Computed values

LuN (space group Fm-3m, #225), ε_biax = +1.6% in the (001) plane
functional: GGA-PBEsol
theoretical density: 11.80 g/cm^3
mean NN distance: 2.334 angstrom
shortest center-to-vertex distance in the N coordination polyhedron: 2.334 angstrom
longest N bond length in the first coordination shell: 2.387 angstrom
strain perpendicular to the (001) plane: -0.636 %
expt.: unstrained LuN (cubic, Fm-3m): density = 11.59 g/cm³ (theoretical density)

Pb2ZrNbO6 (space group P4/mmm, #123)
functional: GGA-PBEsol
theoretical density: 8.418 g/cm^3
mean NN distance: 2.198 angstrom
lattice parameter a: 4.091 angstrom
c-axis length: 8.188 angstrom
mean Zr-site bond distance (CN = 6): 2.064 angstrom

2H-InAs
functional: GGA-PBEsol
theoretical density: 5.586 g/cm^3
mean NN distance: 2.634 angstrom
lattice parameter a: 4.296 angstrom
c-axis length: 7.059 angstrom
mean In-site bond distance (CN = 4): 2.636 angstrom
expt.: a = 4.274 Å (wurtzite); InAs (sphalerite, F-43m): density = 5.66 g/cm³

ZnSeO4 (space group F-43m, #216)
functional: GGA-PBEsol
theoretical density: 3.522 g/cm^3
mean NN distance: 1.884 angstrom
lattice parameter a: 7.324 angstrom
mean Zn-site bond distance (CN = 12): 3.025 angstrom

Ag3CuNi2Sn2 (space group Pm, #6)
functional: GGA-PBEsol
theoretical density: 9.993 g/cm^3
mean NN distance: 2.671 angstrom
lattice parameter a: 4.648 angstrom
b-axis length: 4.447 angstrom
c-axis length: 5.965 angstrom
lattice angle β of the conventional cell: 90.41 degrees

γ'-MoC
functional: GGA-PBE
theoretical density: 8.543 g/cm^3
mean NN distance: 2.198 angstrom
lattice parameter a: 2.918 angstrom
c-axis length: 11.38 angstrom
mean C-site bond distance (CN = 6): 2.205 angstrom
expt.: a = 2.932, c = 10.97 Å (γ', TiP type, probably stabilised by oxygen or other impurities); MoC (phase not stated): density = 9.15 g/cm³ (298 K)

TiNbAl6 (space group C2/m, #12)
functional: r2SCAN meta-GGA
theoretical density: 4.008 g/cm^3
mean NN distance: 2.699 angstrom
lattice parameter a: 9.398 angstrom
b-axis length: 3.822 angstrom
c-axis length: 7.649 angstrom
lattice angle β of the conventional cell: 114.1 degrees

HfZr2GeO8 (space group Pmm2, #25)
functional: GGA-PBEsol
theoretical density: 7.197 g/cm^3
mean NN distance: 2.008 angstrom
lattice parameter a: 3.508 angstrom
b-axis length: 3.519 angstrom
c-axis length: 10.50 angstrom
mean Ge-site bond distance (CN = 4): 1.967 angstrom

BaSrTi2O6 (space group Fm-3m), -1% uniaxial strain along [001]
functional: GGA-PBE
theoretical density: 5.476 g/cm^3
mean NN distance: 2.152 angstrom
shortest center-to-vertex distance in the O coordination polyhedron: 1.975 angstrom
longest O bond length in the first coordination shell: 2.000 angstrom
average lateral strain: 0.260 %

AgInSnO4 (space group Pmc21)
functional: GGA-PBEsol
theoretical density: 7.406 g/cm^3
mean NN distance: 2.129 angstrom
lattice parameter a: 3.256 angstrom
b-axis length: 10.14 angstrom
c-axis length: 5.507 angstrom
mean Ag-site bond distance (CN = 5): 2.397 angstrom

ZnIn2Se4 (space group Aem2, #39)
functional: GGA-PBEsol
theoretical density: 5.502 g/cm^3
mean NN distance: 2.515 angstrom
lattice parameter a: 8.021 angstrom
b-axis length: 8.029 angstrom
c-axis length: 11.45 angstrom
expt.: ZnIn2Se4 (defect chalcopyrite, I-4): density = 5.44 g/cm³

HfV2C2Si (space group P3m1, #156)
functional: GGA-PBE
theoretical density: 7.597 g/cm^3
mean NN distance: 2.188 angstrom
lattice parameter a: 3.091 angstrom
c-axis length: 8.780 angstrom
mean distance between the V site and its first-shell neighbors: 2.101 angstrom